{"formula": "α-cristobalite SiO2(101) surface with 4.9 single silanol groups per nm²", "case": "band of the Si-O stretch of O bonded to Hf and Si (mixed with the Hf-O stretch of O bonded to Hf and Si; one mode per cell) at the reacting site before the step O-HfCl3* + MeOH → O-HfCl2(OMe)* + HCl (earlier: HfCl4 binds at O-H and loses Cl as HCl), slab model with a cell area of 1.6 nm²", "xc": "rev-vdW-DF2", "remark": "such values missed their lab check in r2SCAN+rVV10", "harmonic wavenumber [cm-1]": 997}